Simulation summary

transition state for diffusion of O into the Al-terminated θ-CuAl2(001) surface, the most weakly bound atom of an adsorbed layer of 9.6 O atoms/nm² (7 per cell), with the others left on the surface, between its most stable site up to 2.15 Å deep and that 2.15 to 5 Å deep by rev-vdW-DF2 (remark: the layer reconstructs the surface, and other reconstructions may be lower; a whole plane shifted sideways, so it may depend on the slab's size) → z(O) − z(top atoms of clean surface) 0.70 Å, closest oxygen–aluminum contact distance 1.77 Å, closest oxygen–copper contact distance 1.99 Å, distance between O and its nearest O neighbour in the adsorbed layer 3.01 Å, net Bader charge of O -1.42 e
interstitial O atom beneath the tetragonal WSi₂(112) surface with Si termination, O adlayer at 4.8 at./nm² (4 at./cell), most weakly held atom buried at its energetically preferred site no more than 2.15 Å down, rest of the layer still on the surface by rev-vdW-DF2 → z(O) − z(top atoms of clean surface) -1.03 Å, closest oxygen–silicon contact distance 1.69 Å, distance between O and its nearest O neighbour in the adsorbed layer 2.41 Å, net Bader charge of O -1.63 e
one oxygen atom incorporated on the titanium sublattice of C54-type TiSi₂ at 1.8 Å below the silicon-terminated (111) face, lattice constants ordered a < b < c, oxygen displaced from the site upon relaxation by rev-vdW-DF2 (remark: the clean surface is partly reconstructed; metastable, as the impurity lies over 1 eV lower away from the site) → z(O) − z(top atoms of clean surface) -2.12 Å, off-center displacement of O 1.46 Å, closest oxygen–silicon contact distance 1.78 Å, closest oxygen–titanium contact distance 2.11 Å, net Bader charge of O -1.56 e, maximum displacement of the host atoms 0.35 Å
O in place of one Al atom 2.7 Å below the Al-terminated γ-TiAl(110) surface, indices of the four-atom cell, O relaxes off the site by rev-vdW-DF2 → z(O) − z(top atoms of clean surface) -2.72 Å, off-center displacement of O 2.18 Å, closest oxygen–aluminum contact distance 1.98 Å, closest oxygen–titanium contact distance 2.05 Å, net Bader charge of O -1.52 e, maximum displacement of the host atoms 0.09 Å